Computed values

Q: What does r²SCAN+rVV10 give for the reaction 1/2 H2(g) → H(surface) on clean Mo(110) surface after uptake of 4.8 H atoms/nm² (periodic surface cell, 0.84 nm² in area) (remark: this method missed its lab check)?
A: The coverage-averaged reaction energy, 0 → this coverage is -0.83 eV and the coverage-averaged reaction energy, 3.6 nm⁻² → this coverage is -0.83 eV.

Q: What does LAK on r²SCAN geometries give for an In atom (neighbours O at 2.01, 2.06, 2.06 and 2.15 Å; nearest metal Zn at 3.00 Å; 5.1 Å from the defect) at an O vacancy (charge +1; the missing O was bonded to 2 Ga and 2 Zn; nearest metals Ga at 1.7 Å, Ga at 1.9 Å, Zn at 2.5 Å, Zn at 3.3 Å and Zn at 3.7 Å) in amorphous InGaZnO4 of low density (5.24 g/cm³) (remark: a learned potential made the glass; this form is never the stable one in HSE06)?
A: The spin-up minus spin-down s-electron count in the atomic PAW sphere is 0.005 electrons, the p-projected spin density integrated over the atomic PAW sphere is 0.005 electrons and the net spin of d character in the atom's projector augmented-wave sphere is 0.001 electrons.

Task: estimate the r²SCAN result for a Ga atom (bonded to 4 O at 1.81 to 1.87 Å) in amorphous In-Ga-Zn oxide (In:Ga:Zn = 5:1:6) (defect-free, quenched sample 1) (remark: such values missed their lab check; a learned potential made the glass; the sign means little, as η is near 1).
Answer: C_Q (e²qQ/h) of ⁷¹Ga -12.3 MHz and asymmetry parameter of the nuclear quadrupole interaction 0.91

Q: What does r²SCAN+rVV10//rev-vdW-DF2 give for an adlayer of MoCp on Si-terminated Mo3Si(110) (slab area 1.35 × 10⁻¹⁴ cm² per cell) (remark: not checked against measurements; a forced packing, past saturation)?
A: The average formation energy per adsorbate at a coverage of 5.2 nm⁻², relative to bulk Mo and gas-phase CH$_{4}$ and H$_{2}$ is 6.35 eV.

Q: What does RPBE//rev-vdW-DF2 give for surface decomposition of SiCl$_{2}$OCH(CH$_{3}$)$_{2}$* to SiClOCH(CH$_{3}$)$_{2}$* + Cl* on the Si termination of TiSi$_{2}$(111) in the C54 phase?
A: The E$_{TS}$ − E$_{IS}$, with the adsorbed reactant as initial state is 0.38 eV.

Task: estimate the PBE0-D3(BJ)/SMD//B3LYP-D4 result for the aqueous Si-Si cleavage reaction between HCl and the Si(SiH$_{3}$)F$_{2}$-SiH$_{3}$ cluster model of silicon (microsolvated by 3 additional H2O, c(preassociated etchant) = 1 mol/L, associative path) (remark: this method missed its lab check).
Answer: Gibbs energy change ΔG for forming the prereaction complex from the separated reactants at 25 °C 15.5 kJ/mol, G$_{rel}$ of the intermediate (adduct, 25 °C, separated reactants as reference) 28.1 kJ/mol, relative Gibbs energy of TS2 at 25 °C (Si-Si bond cleavage and 2 H transfers, separated reactants = 0) 119.8 kJ/mol and relative Gibbs energy of the post-reaction complex (25 °C, separated reactants as zero) -50.1 kJ/mol

Q: What does r²SCAN give for an O atom (bonded to 3 In; 2.52 Å from the defect) at an O vacancy holding one H (charge -1; as H on metal; the missing O was bonded to 3 In and 1 Ga; nearest metals Ga at 1.4 Å, In at 2.0 Å, In at 2.5 Å, In at 3.6 Å and Ga at 3.9 Å) in In-Ga-Zn oxide (amorphous, 3:1:1 metal atomic ratio) (remark: not checked against measurements; a learned potential made the glass; metals trap two of the electrons, and in HSE06 such forms are almost never as stable as charge +1; without the cell's charged background, about 0.2 eV higher per unit of positive charge; with the core hole its sign may differ)?
A: The initial-state O 1s core-level shift (CLS) from the mean O binding energy in the defect-free film is -0.12 eV and the O 1s binding energy shift in the initial-state approximation, relative to the same atom without the defect is 0.36 eV.

Q: What does r²SCAN give for Zr substituting for Al at the Σ5 (210)[001] symmetric tilt grain boundary in NiAl with the CsCl structure (solute at the most compressed Al site of the GB, 1 atom per 0.73 nm²) (remark: not checked against measurements)?
A: The E$_{seg}$ relative to a substitutional site in bulk NiAl (negative if bound) is -0.04 eV.